With LAK on r²SCAN geometries, we obtain for an O atom (bonded to 2 In and 1 Ga at 1.81 to 2.23 Å) in amorphous InGaZnO4 of low density (5.53 g/cm³) (defect-free, quenched sample 5) (remark: such values missed their lab check; a learned potential made the glass) an oxygen-17 quadrupolar coupling C_Q of 5.04 MHz.
With LAK on r²SCAN geometries, we obtain for an O atom (bonded to 3 In and 1 Ga; 3.39 Å from the defect) at an O vacancy holding one H (charge +1; as H on metal; the missing O was bonded to 2 In and 1 Ga; nearest metals Ga at 1.9 Å, In at 2.2 Å, In at 2.4 Å, Ga at 3.0 Å and Ga at 3.4 Å) in amorphous In-Ga oxide (In:Ga = 1:2) (remark: such values missed their lab check; a learned potential made the glass; the sign means little, as η is near 1) an oxygen-17 quadrupolar coupling C_Q of 2.30 MHz.
With r2SCAN meta-GGA, we obtain for an O atom (neighbours Ga at 1.83 Å (which has 4 O), Ga at 1.85 Å (4 O), Ga at 1.95 Å (5 O); 2.42 Å from the defect) at an O vacancy holding one H (charge +1; as H on metal; the missing O was bonded to 2 In and 2 Ga; nearest metals In at 2.0 Å, Ga at 2.3 Å, In at 2.3 Å, Ga at 2.4 Å and In at 2.9 Å) in amorphous InGaZnO_x (In/Ga/Zn molar ratio 3/2/1) (remark: such values missed their lab check; a learned potential made the glass) an oxygen-17 quadrupolar coupling C_Q of 5.61 MHz and a quadrupole asymmetry parameter η of 0.41.
With r2SCAN meta-GGA, we obtain for an O atom (bonded to 4 In; 2.38 Å from the defect) at an O vacancy (charge +2; the missing O was bonded to 4 In; nearest metals In at 2.3 Å, In at 2.3 Å, In at 2.5 Å, In at 3.0 Å and In at 3.2 Å) in amorphous indium-gallium oxide (3:1 In:Ga) (remark: such values missed their lab check; a learned potential made the glass; includes a lasting rearrangement of the glass) an oxygen-17 quadrupolar coupling C_Q of 2.92 MHz and a quadrupole asymmetry parameter η of 0.53.
With r2SCAN meta-GGA, we obtain for an O atom (bonded to 4 In; 3.52 Å from the defect) at interstitial H (charge +1; as a hydroxyl; nearest metals In at 2.5 Å, In at 2.6 Å, In at 2.9 Å, In at 3.1 Å and In at 3.3 Å) in am-In₂O₃ (remark: such values missed their lab check; a learned potential made the glass; the structure isn't a minimum in HSE06) an oxygen-17 quadrupolar coupling C_Q of 4.08 MHz and a quadrupole asymmetry parameter η of 0.33.
Calculations on an O atom (bonded to 1 In and 3 Zn; 2.86 Å from the defect) at interstitial H (charge +1; as a hydroxyl; nearest metals Zn at 2.4 Å, Zn at 2.6 Å, Zn at 2.6 Å, Zn at 2.6 Å and Zn at 2.7 Å) in amorphous indium-zinc oxide (1:2 In:Zn) with LAK on r²SCAN geometries (remark: such values missed their lab check; a learned potential made the glass; the structure isn't a minimum in HSE06) yield an oxygen-17 quadrupolar coupling C_Q of -1.97 MHz.
With r²SCAN with semicore states, we obtain for an O atom (bonded to 1 In and 3 Ga at 1.84 to 2.39 Å) in amorphous In-Ga-Zn oxide (In:Ga:Zn = 1:2:1) (defect-free, quenched sample 3) (remark: such values missed their lab check; a learned potential made the glass) an oxygen-17 quadrupolar coupling C_Q of 3.05 MHz.
With HSE06 on r²SCAN geometries, we obtain for an O atom (bonded to 3 Ga; to 4 Ga without the defect; 2.64 Å from the defect) at an O vacancy holding two H (charge +2; as one H on metal and a hydroxyl; the missing O was bonded to 3 Ga; nearest metals Ga at 1.8 Å, Ga at 2.4 Å, Ga at 2.8 Å, Ga at 2.9 Å and Ga at 3.1 Å) in amorphous InGaZnO_x (In/Ga/Zn molar ratio 1/4/1) (remark: such values missed their lab check; a learned potential made the glass) an oxygen-17 quadrupolar coupling C_Q of -2.60 MHz.